Simulation summary

originally adsorbate-free Si(100) with buckled dimer rows in p(2×2) order, with 5.1 Cl nm⁻² added by adsorption, removal of one surface atom as SiCl4(g), surface area of 1.18 nm² per cell by RPBE//r²SCAN+rVV10 (remark: not checked against measurements; an upper bound) => ΔE_rem (minimum over sites found, any ligands supplied by the surface) 4.38 eV
Br-covered Cu(111) at a coverage of 9.1 Br atoms/nm², starting from the clean surface, removal of one surface atom as CuBr(g), surface area of 0.66 nm² per cell by rev-vdW-DF2//r²SCAN+rVV10 (remark: not checked against measurements; a rebuilt layer, which a real surface needn't reach; an upper bound) => ΔE_rem (minimum over sites found, any ligands supplied by the surface) 1.62 eV